DFT results

[r2SCAN meta-GGA] hexagonal Y2Ge [P-62m]: formation energy = -0.79 eV per atom
[r2SCAN meta-GGA] trigonal NiIr2O6 [P321]: formation energy = -0.92 eV per atom
[r2SCAN meta-GGA] tetragonal CuMg2GaS4 [I-42m]: formation energy = -1.16 eV per atom
[r2SCAN meta-GGA] hexagonal FeInO3: formation energy = -1.76 eV per atom
[r²SCAN+U+rVV10] MgV5O10 [P1]: formation energy = -2.51 eV per atom
[r2SCAN meta-GGA] orthorhombic PbDy4Te3 [Cmmm]: formation energy = -1.39 eV per atom
[r2SCAN meta-GGA] BaRh12Si6 [R-3m]: formation energy = -0.77 eV per atom
[HSE06+D3] Bi3AsTe3 [R3m]: formation energy = -0.17 eV per atom
[r²SCAN+rVV10] trigonal NiV2Se4 [P-3m1]: formation energy = -0.66 eV per atom
[r²SCAN+U] rhombohedral NiAsO3 [R-3]: formation energy = -1.04 eV per atom
[r²SCAN+U] rutile FeF2 [P42/mnm]: formation energy = -2.54 eV per atom [experimental value: formation enthalpy = -2.457 eV/atom (298 K)]
[r²SCAN+rVV10] tetragonal HfSnO4 [I41/a]: formation energy = -2.83 eV per atom
[r2SCAN meta-GGA] inverse spinel dimagnesium titanate [Imma]: formation energy = -3.14 eV per atom [experimental value: Mg2TiO4 (Fd-3m): formation enthalpy = -2164 kJ/mol (298 K)]
[r2SCAN meta-GGA] C15 HoRh2: formation energy = -0.82 eV per atom
[r2SCAN meta-GGA] monoclinic TaNb3V4O20 [Pm]: formation energy = -2.75 eV per atom
[r2SCAN meta-GGA] corundum-type Mg4Ta2O9: formation energy = -3.10 eV per atom
[r²SCAN+rVV10] KFeC6O6N3·4H2O [P2/c]: formation energy = -0.95 eV per atom
[r2SCAN meta-GGA] trigonal TaNi15Si24 [P3m1]: formation energy = -0.32 eV per atom
[HSEsol] VP4 [C2/c]: formation energy = -0.55 eV per atom
[r2SCAN meta-GGA] SrBi2Te4 [R-3m]: formation energy = -0.74 eV per atom
[r²SCAN+U] double perovskite Ca2FeWO6 [P21/c]: formation energy = -2.68 eV per atom
[r2SCAN meta-GGA] hexagonal CsScS2 [P63/mmc]: formation energy = -1.97 eV per atom
[r2SCAN meta-GGA] monoclinic Zr24RuW7N48 [Cm]: formation energy = -1.37 eV per atom
[HSE06 hybrid DFT] orthorhombic BaZn2O3 [Cmc21]: formation energy = -1.91 eV per atom
[rev-vdW-DF2] BaSnF4 [P4/nmm]: formation energy = -3.23 eV per atom
[r2SCAN meta-GGA] BaAg2S2 [P-3m1]: formation energy = -1.05 eV per atom
[r²SCAN+U] uvarovite (Ca3Cr2Si3O12): formation energy = -3.15 eV per atom [experimental value: formation enthalpy = -6034.6 kJ/mol (uvarovite, 298 K)]
[r²SCAN+rVV10] orthorhombic Ag3PSe4 [Pmn21]: formation energy = -0.14 eV per atom
[r2SCAN meta-GGA] Cu6Al5 [Cm]: formation energy = -0.20 eV per atom
[r²SCAN+rVV10] orthorhombic La3Zn3Ga2 [Cmcm]: formation energy = -0.53 eV per atom
[r²SCAN+rVV10] defect chalcopyrite ZnGa2Se4 [I-4]: formation energy = -0.76 eV per atom
[r2SCAN meta-GGA] tetragonal HfCuGe [I4/mmm]: formation energy = -0.56 eV per atom